Within HSE06, ordered SnSe1.5Te0.5 (R3m, No. 160) is found to have a density of states within about 0.2 eV of the Fermi level of 0.488 states/eV per atom.
Pd2NiPtGe2 (P-4m2, No. 115) (in the Pd2CoNiGe2 lattice) was studied in SG4, where its density of states within about 0.2 eV of the Fermi level equals 0.174 states/eV per atom.
Within PBEsol, ZrTi2VC4 (C2/m, No. 12) ((001)-plane biaxial strain: -2.4%) (remark: doubtful: the average over energy may be far from the value at the Fermi level itself, and can even change the other way) is found to have a density of states within about 0.2 eV of the Fermi level of 0.279 states/eV per atom.
Within PBEsol, PbZn4SSe4 (R3m, No. 160) is found to have a density of states within about 0.2 eV of the Fermi level of 0.124 states/eV per atom.